Computed values

[r²SCAN+rVV10 shifted to the HSE06 gap] La2ZnS4 in Pnma, no. 62: refractive index at long wavelengths = 2.30, electronic permittivity = 5.28, refractive index at 589 nm = 2.42, birefringence at long wavelengths = 0.046, birefringence at 589 nm = 0.056, Abbe number = 15
[r²SCAN shifted to the HSE06 gap] SmPtF7 in P21/c: refractive index at long wavelengths = 1.62, electronic permittivity = 2.61, refractive index at 589 nm = 1.63, birefringence at long wavelengths = 0.013, birefringence at 589 nm = 0.014, Abbe number = 49
[r²SCAN+rVV10 shifted to the HSE06 gap] Tl2UTe2Br2 in P-1, no. 2: refractive index at long wavelengths = 2.70, electronic permittivity = 7.31, refractive index at 589 nm = 3.16, birefringence at long wavelengths = 0.393, birefringence at 589 nm = 0.865, onset of direct absorption at 1 per μm = 1.54 eV
[r²SCAN+rVV10 shifted to the HSE06 gap] Ba2ScAlSe5 in Cmc2_1, no. 36: refractive index at long wavelengths = 2.40, electronic permittivity = 5.78, refractive index at 589 nm = 2.56, birefringence at long wavelengths = 0.055, birefringence at 589 nm = 0.077, onset of direct absorption at 1 per μm = 2.93 eV
[r²SCAN+U shifted to the HSE06 gap] K3Co2O4 in C2/c, no. 15: refractive index at long wavelengths = 1.89, electronic permittivity = 3.57, refractive index at 589 nm = 2.00, birefringence at long wavelengths = 0.279, birefringence at 589 nm = 0.416, onset of direct absorption at 1 per μm = 2.70 eV
[r²SCAN+U shifted to the HSE06 gap] Li3Fe3O8 in C2/m, no. 12: refractive index at long wavelengths = 2.60, electronic permittivity = 6.74, refractive index at 589 nm = 3.18, birefringence at long wavelengths = 0.476, birefringence at 589 nm = 0.772, onset of direct absorption at 1 per μm = 2.10 eV
[r²SCAN shifted to the HSE06 gap] NaAg2Be2F7 in R32: refractive index at long wavelengths = 1.53, electronic permittivity = 2.33, refractive index at 589 nm = 1.54, birefringence at long wavelengths = 0.030, birefringence at 589 nm = 0.032, Abbe number = 51
[r²SCAN shifted to the HSE06 gap] Fr2DyAgF6 in Fm-3m, no. 225 (remark: 4f levels left out): refractive index at long wavelengths = 1.58, electronic permittivity = 2.49, refractive index at 589 nm = 1.59, Abbe number = 77, onset of direct absorption at 1 per μm = 6.31 eV, theoretical onset above band gap = 1.21 eV